Compound	Symmetry	System	Theory	Result
ordered Cd0.25Hg0.75Te	P-43m, No. 215	-	PBE+D3(BJ)	ΔE_mix vs. F-43m HgTe and F-43m CdTe -1.004 meV atom⁻¹
ScHf4N5(001) surface	I4/m, No. 87	4.5 Å thin film	DFT (PBE)	DOS within ~0.2 eV of EF 0.502 states/eV per atom
ordered In0.5Ga0.5N(11-20) surface	R-3m, No. 166	4.7 Å thin film	r2SCAN meta-GGA	surface energy σ 1.94 J/m^2
MgLa2TiO6	P21/c	(010) surface, 11.1 Å film	DFT (PBEsol)	E_vac − E_VBM 5.80 eV